1. 1T-WS2 (P-3m1), (01-12) surface: r2SCAN+rVV10 (remark: perhaps lowered by a distortion) E_surf 0.26 J m⁻²
2. LiRuO3 (R3c), (10-11) surface: r²SCAN (remark: may be polar) E_surf 1.23 J m⁻²
3. Re2C (P6_3/mmc, hexagonal), (10-10) facet: r²SCAN E_surf 3.84 J m⁻²
4. Ti2VMo2 (R-3m, rhombohedral), (01-15) facet: r²SCAN E_surf 2.38 J m⁻²
5. MgCdZn2S4 (I-42m), (103) surface: r2SCAN+rVV10 E_surf 0.83 J m⁻²
6. Cd3ZnS4 (I-42m, tetragonal), (110) facet: r2SCAN+rVV10 E_surf 0.61 J m⁻²
7. K2MnCr2Se6 (C2/m), (001) surface: r²SCAN E_surf 0.32 J m⁻²
8. Si2BP (I-42d), (114) surface: r²SCAN (remark: may be polar) E_surf 1.76 J m⁻²
9. Ni2TiSi (P6_3/mmc, hexagonal), (10-16) facet, NSP calculation: r²SCAN E_surf 2.48 J m⁻²
10. Pd2GaTe (P2_1/c, monoclinic), (100) facet: r²SCAN E_surf 0.35 J m⁻²
11. Cu2BeGeSe4 (I-4, tetragonal), (110) facet: r²SCAN E_surf 0.52 J m⁻²
12. Y3Zn4Si4 (Immm, orthorhombic), (310) facet: r²SCAN E_surf 0.94 J m⁻²
13. silinaite (NaLiSi2O5·2H2O), (100) facet: r²SCAN E_surf 0.57 J m⁻²
14. Hg4Se3S (Pmn2_1, orthorhombic), (110) facet: r2SCAN+rVV10 E_surf 0.25 J m⁻²
15. LiGeSbTe3 (P3m1, trigonal), (0001) facet: r²SCAN E_surf 0.28 J m⁻²
16. tetragonal LiInO2, (103) facet: r2SCAN+rVV10 E_surf 1.26 J m⁻²
17. NiIrSi (Pnma), (013) surface, no spin: r²SCAN E_surf 2.09 J m⁻²
18. Sc2Ge2O7 (P-1, triclinic), (001) facet: r²SCAN E_surf 0.73 J m⁻²
19. W3MoSe8 (P-6m2, hexagonal), (10-16) facet: r2SCAN+rVV10 (remark: may be polar) E_surf 1.20 J m⁻²
20. LuCo3Be2 (P6/mmm), (11-22) surface: r²SCAN E_surf 2.44 J m⁻²
21. Hg2Zn2TeSe3 (C2, monoclinic), (30-1) facet: r2SCAN+rVV10 E_surf 0.39 J m⁻²
22. Sr2Cu5Al5 (Cmmm, orthorhombic), (101) facet: r²SCAN E_surf 1.16 J m⁻²
23. ZnNiSi2O6 (C2/c, monoclinic), (110) facet: r²SCAN E_surf 1.04 J m⁻²
24. SrGa2B2O7 (Cmcm, orthorhombic), (112) facet: r²SCAN E_surf 1.02 J m⁻²